| formula | symmetry | case | theory | remark | result |
|---|---|---|---|---|---|
| Wulff-shaped particle of cubic (Fm-3m) ZrO2 | - | bare, from bulk and surface energies alone | PBEsol on r²SCAN+rVV10 geometries | the same calculation in r2SCAN+rVV10 missed its lab check; rests on films that keep their phase only while their symmetry is held; rough under about 2 nm | equivalent sphere diameter below which it is more stable than the monoclinic (P21/c) phase (at that phase's density) 1.8 nm |
| Sn in place of one Ni atom in the top plane of the ferromagnetic Ni(111) surface | - | - | BEEF-vdW on rescaled rev-vdW-DF2 geometries | the same calculation in rev-vdW-DF2 missed its lab check on pure metals | substitution energy (Sn taken from solid α-Sn, Ni returned to ferromagnetic solid Ni) -1.45 eV; ΔE_seg (this site minus the equivalent site at 4.0 Å depth) -1.44 eV |
| isolated neutral C–Ca atom pair | - | for the lowest-energy unrestricted determinant found | scalar-relativistic Hartree-Fock | unlike r2SCAN's | excess of α over β electrons at an interatomic distance of 0.15 Å 2; excess of α over β electrons at an interatomic distance of 1.6 Å 4; excess of α over β electrons at an interatomic distance of 1.8 Å 4 |
| the reaction Al(C2H5)3* + CoCl2* → Al(C2H5)3Cl* + CoCl* on Al/Co-terminated CoAl(110) | - | - | rev-vdW-DF2 | this method missed its lab check; only an estimate, as no saddle converged; the top lies below the separated reactants or products | activation energy E_a (reference: reactants adsorbed separately) -0.01 eV |
| gaseous BMe2(NCO)⁺ | - | doublet, cation of: (isocyanato)dimethylborane | ωB97X-D3(BJ) | - | B–C distance (center to ligand) 1.648 Å; B–N interatomic distance 1.344 Å; angle C-B-C 107 degrees; smallest C–B–N bond angle 126 degrees; largest ∠C–B–N 127 degrees |
| Cl on O's site in amorphous In-Ga-Zn oxide (In:Ga:Zn = 1:3:6) | - | at an O site originally bonded to Ga at 1.84 Å, Zn at 1.99 Å, Zn at 2.01 Å, Zn at 2.07 Å | HSE06 (relaxed in HSE06) | a learned potential made the glass; not checked against measurements; one site in one model | E_CBM - E(−1/+1) -0.60 eV |
| the gas-phase reaction ZrMe4 → ZrMe3 + Me | - | - | PBE0-D3(BJ) | - | Zr-C bond length to the leaving ligand in the reactant 2.215 Å; total Wiberg-Mayer bond order to the dissociating ligand 0.90; compliance-based force constant of the bond that breaks 182 N/m; QTAIM charge of the leaving ligand in the reactant -0.56 e; electronic dissociation energy with fragments kept at their geometries in the reactant 357 kJ/mol |
| Cl atom loss from gaseous Se(CF3)Cl to form Se(CF3) | - | - | r²SCAN-D4//ωB97X-D3(BJ) | not checked against measurements | energy required to break the bond at T = 0 K 2.63 eV |
| carbon-doped oxide (SiCOH) with one CH3 per Si (amorphous Si22C22O33H66 model) | - | reaction Si-O + H2O → Si-OH + H-O of one molecule with one Si-O bond, single reaction site chosen for low E_TS and low E_product, 1.65 Å bond, first shell of attacked Si: 3 O and 1 C, of leaving O: 2 Si, θ(Si–O–Si) = 128° | rev-vdW-DF2 on r²SCAN+rVV10 geometries | barely checked against measurements; the glass is a bond-switching model; probably about 0.2 eV too low, to judge by coupled cluster on molecules | relative TS energy ΔE_TS (w.r.t. the gas-phase reactant and guest-free glass) 0.97 eV; activation barrier ΔE‡ referenced to the molecule's most stable precursor state at the bond 1.34 eV |
| amorphous In-Ga-Zn oxide (In:Ga:Zn = 3:1:2) | - | 12 Ga atoms, defect-free, quenched sample 5 | r2SCAN meta-GGA | not checked against measurements; a learned potential made the glass | mean initial-state ΔE_B(Ga 1s) for the 10 sites with Ga–O coordination number 4 (zero at the mean of all Ga sites) -0.01 eV |
| amorphous Al2O3 surface at a coverage of 7.2 OH per nm² | - | C atom (bonded to H, 2 C and Mg; one of 2 alike) of intact adsorbed MgCp2, at a coverage of 0.90/nm² | r²SCAN+rVV10 | one small patch, and a learned potential made the glass; the surface is metastable, as it has a lower form; partly dissociated, with a bond stretched by over 18%; a bond of the surface opens | bonded C–H distance 1.08 Å; minimum C–C bond length 1.41 Å; longest C–C bond 1.44 Å; bonded C–Mg distance 2.47 Å; height h above the top non-H atom of the adsorbate-free slab 0.3 Å |
| bare (111) face of copper | - | reaction C2H3O2* + NH3 → AcOH + NH2* at a full inhibitor layer of acetic acid (bound by AcOH → C2H3O2* + ½ H2; 6.7 per nm²), slab cell with a surface area of 1.48 nm² | r²SCAN+rVV10 | this method missed its lab check on layers' densities and losses; other bonds change too | apparent barrier (transition state vs. separated reactants) 0.28 eV; ΔE, separated reactants → adsorbed products 0.27 eV; ΔE, separated reactants → separated products 0.95 eV; E_des of the gaseous product 0.68 eV |
| monoclinic (P21/c) Hf0.5Zr0.5O2 with Y on 3.12% of the cation sites and H on 1.56% of the anion sites | - | stress-free, one quasi-random Zr16Hf15YO63H cell | DFT-LDA | not checked against measurements | shortest pseudocubic lattice parameter 5.078 Å; intermediate-length cell edge in the pseudocubic setting 5.163 Å; length of the longest pseudocubic cell edge 5.238 Å |
| a-InGaZnO4 (low density, 4.75 g/cc) | - | Ga atom (bonded to 3 O; to 4 O without the defect; 2.47 Å from the defect) at an O vacancy (charge +2; the missing O was bonded to 1 Ga and 2 Zn; nearest metals Ga at 2.5 Å, Zn at 2.8 Å, Zn at 2.9 Å, In at 3.0 Å and Ga at 3.7 Å) | r2SCAN meta-GGA | such values missed their lab check; a learned potential made the glass | C_Q(⁷¹Ga) 56.6 MHz; η_Q 0.49 |
| wurtzite AlN with In on 8.33% of the cation sites | - | stress-free, one quasi-random Al44In4N48 cell | r²SCAN+rVV10 | - | V/N_cation 21.48 Å³; c/a ratio 1.605; u_avg (wurtzite internal parameter) 0.3812 |
| β-Si3N4(0001) with 6.0 NH2 and 6.0 NH per nm² | - | gain peak (mostly the scissor of NH2 bonded to two Si) in the infrared difference spectrum (after less before, reacting groups only, field normal to the surface, 20 cm-1 line width) of the step N-H* + MoCl5 → N-MoCl4* + HCl, 1.5 nm² cell | r²SCAN+rVV10 | not checked against measurements; the product may have lower forms | gain in integrated IR intensity per cell, taken as that of one line of matching height 28 km/mol |
| dissociation of adsorbed SiHN(CH3)2 into adsorbed SiN(CH3)2 and adsorbed H on the Ru/Si-terminated (110) surface of CsCl-type RuSi | - | - | rev-vdW-DF2 | not checked against measurements | ΔE_rxn (species adsorbed separately) 0.06 eV |
| amorphous SiCN:H with a hydrogen content of 39 at.% (simulation cell Si36N22C28H54) | - | reaction Si-N + HCl → Si-Cl + H-N of one molecule with one Si-N bond, one representative 1.77 Å bond, attacked Si coordinated by 3 N and 1 C, leaving N by 3 Si at 118° and 122° to that bond | r²SCAN on r²SCAN+rVV10 geometries | barely checked against measurements; the glass is a bond-switching model; probably about 0.2 eV too low, to judge by coupled cluster on molecules; the highest of 2 saddles; the molecule is no longer intact at the start | activation barrier ΔE‡ referenced to the molecule's most stable precursor state at the bond 0.83 eV |
| H_ad on the Si-terminated tetragonal MoSi2(112) slab already carrying Si adatoms at an areal density of 14.5 nm⁻² | - | lateral cell area: 1.24 nm² | RPBE//rev-vdW-DF2 | the same calculation in rev-vdW-DF2 missed its lab check on clean surfaces; the layer is metastable | reaction energy of formation from gaseous H2 -0.64 eV; weakening of adsorption relative to the clean surface (positive if weaker) -0.17 eV |
| wurtzite CoO(0001) with 5.7 bridging OH per nm² (a model of native cobalt oxide) | - | reaction Ru(dmbd)(CO)3 → C9H9O3Ru* + H* (by C-H scission; Ru(dmbd)(CO)3 = tricarbonyl(2,3-dimethylbutadiene)ruthenium), slab cell with a surface area of 1.40 nm² | r²SCAN+rVV10 | - | Bader charge on the reacting Co atom in the transition state 1.24 e; Bader charge on the reacting O atom in the transition state -1.22 e; Bader charge on the reacting C atom in the transition state -0.34 e; Bader charge on the reacting H atom in the transition state 0.44 e |
| non-crystalline In–Ga–Zn oxide with [In]:[Ga]:[Zn] = 2:2:1 | - | In atom (bonded to 5 O at 2.08 to 2.18 Å), defect-free quenched configuration #4 | r²SCAN with semicore states | such values missed their lab check, which had only other elements; a learned potential made the glass | C_Q(¹¹⁵In) 250 MHz |
| hydroxylated Y2O3 (bixbyite) (111), 3.1 bridging OH/nm^2 | - | reaction O-H* + HfCl4 → O-HfCl3* + HCl (first ligand exchange), lateral cell area of 1.94 nm² | ωB97M-V//r²SCAN+rVV10 | not checked against measurements | reactant adsorption energy (negative if bound) -3.83 eV |
| bare W(110) | - | reaction Si(OH)(OtBu)3 → C12H27O4Si* + H* (by C-H scission; Si(OH)(OtBu)3 = tris(tert-butoxy)(hydroxy)silane), 1.13 nm² cell | optB88-vdW//r²SCAN+rVV10 | not checked against measurements | ΔE, separated reactants → adsorbed products -2.05 eV |
| the gas-phase reaction ReCp(CO)2(OH2) → ReCp(CO)2 + H2O | - | - | a collision-limit estimate on CCSD(T)//PBE0-D3(BJ) | not checked against measurements | common logarithm of an upper bound on the high-pressure-limit rate constant in s⁻¹ at 200 °C 6.6; common logarithm of an upper bound on the high-pressure-limit rate constant in s⁻¹ at 300 °C 8.5; common logarithm of an upper bound on the high-pressure-limit rate constant in s⁻¹ at 400 °C 9.7 |
| Zn | P63/mmc | cleavage on the (10-10) plane | r2SCAN meta-GGA | this method missed its lab check; may depend on the slab's thickness; leaves out plastic flow and lattice trapping | minimum Griffith mode-I fracture toughness over crack-front directions 0.476 MPa m^0.5; ideally brittle (Griffith) mode I toughness, maximised over crack front orientation 0.585 MPa m^0.5 |
| H-covered AlN(000-1) | - | reaction SiH4(g) + H* → SiH3* + H2(g) (exchange with a surface group; the molecule's H atom bonds to the surface group's H atom, and the rest of the molecule stays on the surface) at a surface N atom, H on three top atoms in four, 1.00 nm² cell | transition-state theory on ωB97M-V//r²SCAN+rVV10 | not checked against measurements | common logarithm of the barrier-crossing frequency per free site, in s⁻¹, from the gas at 1 Torr and 1100 °C 0.6; common logarithm of the barrier-crossing frequency per free site, in s⁻¹, from the gas at 1 Torr and 1350 °C 1.0; common logarithm of the barrier-crossing frequency per free site, in s⁻¹, from the gas at 1 Torr and 1600 °C 1.3; log10 of the surface reaction rate constant in s⁻¹, starting from the adsorbed state, at 1100 °C 8.1 |
| aqueous conversion of [MoO2Cl2(OH)]²⁻ (trigonal bipyramidal, doublet) to [MoOCl2(OH)3]²⁻ (octahedral, doublet) | - | atom balance closed with H2O(liq) | ωB97M-V/SMD//B3LYP-D4 with 12 explicit outer waters and a learned potential's vibrations | not checked against measurements; unsure by about 10 kJ/mol | standard Gibbs energy change at 25 °C 1.0 kJ/mol |
| W(110)/monoclinic HfO2(010)/W(110) with an excess of 5.6 O atoms nm⁻² | - | O atom (bonded to 4 Hf at 2.12 to 2.39 Å; 3.5 Å from the defect's centre; 4.1 Å into the monoclinic HfO2(010) from the electrode's outer plane) at N on O's site (1.7 Å into the monoclinic HfO2(010) from the electrode's outer plane) in a stack | LAK ΔSCF on r²SCAN geometries | atoms' shifts narrowly missed their lab check; one small model of the interface | O 1s core-level shift relative to the same atom in the defect-free structure -0.11 eV |
| NiAl (110), bare | - | HfCl4 adsorbed, slab cell with a surface area of 0.92 nm² | transition-state theory on rev-vdW-DF2//r²SCAN+rVV10 | not checked against measurements | Arrhenius activation energy of molecular desorption at 250 °C 1.27 eV; log10 of the rate coefficient for molecular desorption in s⁻¹ at 150 °C 1.6; log10 of the rate coefficient for molecular desorption in s⁻¹ at 250 °C 4.5; log10 of the rate coefficient for molecular desorption in s⁻¹ at 350 °C 6.5; log10 of the rate coefficient for molecular desorption in s⁻¹ at 450 °C 7.9 |
| a free-standing (111) film of 5 cation layers cut from monoclinic (P21/c) HfO2 | - | with 1 HF taken up on each face per 49 Å² cell | r²SCAN+rVV10 | not checked against measurements; sensitive to the arrangement of H; the k-mesh can miss a band edge | mean ionization potential (IP) of the top and bottom surfaces 7.65 eV; mean of the top- and bottom-surface EAs 2.98 eV; calculated E_gap (counting any surface states) 4.67 eV |
| short-circuited Pt/PbZr0.5Ti0.5O3/Pt heterostructure (tetragonal P4mm film, all layers (001)-oriented) | - | 17 cation planes thick, ending in (Zr,Ti)O2, ordered alloy, fcc Pt strained to fit the film, abrupt single-domain model, planes counted from the interface that the polarization points away from | r²SCAN+rVV10 | not checked against measurements | DOS at the Fermi level in cation layer 7 6.9e-07 per eV per cation; DOS at the Fermi level in cation layer 8 7.5e-08 per eV per cation; DOS at the Fermi level in cation layer 9 7.9e-07 per eV per cation; DOS at the Fermi level in cation layer 10 5.3e-07 per eV per cation; DOS at the Fermi level in cation layer 11 1.3e-05 per eV per cation; DOS at the Fermi level in cation layer 12 9e-06 per eV per cation |
| rock-salt AlN co-doped with 4.17 at.% Zn and 4.17 at.% Si (cation basis) | - | zero external stress, random alloy modelled by one Al44Zn2Si2N48 SQS | r2SCAN meta-GGA | the same calculation in r2SCAN+rVV10 missed its lab check | energy above the wurtzite phase 403.5 meV per formula unit |